DFT results

Crystal & Space group & System & Method & Work function Φ [eV] \\
\hline
VMo4 & R-3m & (0001) surface, 8.9 Å film & DFT-HSE06 & 4.0 \\
GdFeO3-type bismuth manganite & - & (001) slab, 8.1 Å thick film & DFT-r2SCAN & 4.5 \\
NiAuSn₂ & Pmmn & (100) slab, 7.7 Å thick film & DFT-r2SCAN & 4.5 \\
Au₆Ag₅In & Immm & (001) slab, 12.2 Å thick film & HSEsol & 4.6 \\